DFT results

r2SCAN meta-GGA gives AuMg₃Sr (space group P2₁/m, monoclinic) a calculated band gap of 0.00 eV.
HSE06 hybrid DFT predicts that HgCuSeBr (space group Pmma, orthorhombic) has a calculated band gap of 1.82 eV.